DFT results

Crystal, Space group, Case, Method, Bulk modulus [GPa]
orthorhombic ZnCd2MgSe4, Amm2, -, GGA-PBEsol, 54
InGa3S4, P3m1, -, SevenNet-0+D3(BJ) (machine-learned potential), 31
trigonal AlGaIn4N6, P3m1, -, PET-MAD-S 1.6 (machine-learned potential), 154
SmHfSi, I4/mmm, -, MACE-MPA-0 (machine-learned potential), 75
tetragonal PbSi2N4, I-42d, -, MACE-MPA-0 (machine-learned potential), 141
L12 TiZn3, Pm-3m, on the lattice of TiPd3, optB88-vdW, 108
B1 ScS, -, -, DFT-LDA, 119
trigonal Hg3SSeTe, P3m1, -, GGA-PBE, 41